With DFT (PBEsol), we obtain for cubic HfTi3N4 (Pm-3m, cubic) (same cell size and shape as HfCr3N4) an average nearest-neighbor distance of 2.125 Å and a mean bond length between the Ti site and its 6 nearest neighbours of 2.125 Å.

With DFT (PBEsol), we obtain for a 2D form of AgGaSeTe (same cell size and shape as InGaSeTe) an average nearest-neighbor distance of 2.558 Å, a separation of the outermost nuclei along the surface normal of 4.885 Å and a mean bond length between the Ag site and its 4 nearest neighbours of 2.620 Å.

With DFT (PBEsol), we obtain for orthorhombic InGaAlSb3 (Imm2, orthorhombic) ([010], [100] shear strain component = +3%) an average nearest-neighbor distance of 2.692 Å, a minimum first-shell coordination distance d_min of Ga of 2.666 Å and a maximum first-shell Ga–neighbour separation r_max of 2.675 Å.

With DFT (PBEsol), we obtain for orthorhombic In2GaP3 (Imm2, orthorhombic) ([010], [001] shear strain component = +4.5%) an average nearest-neighbor distance of 2.418 Å, a minimum first-shell coordination distance d_min of P of 2.338 Å and a maximum first-shell P–neighbour separation r_max of 2.565 Å.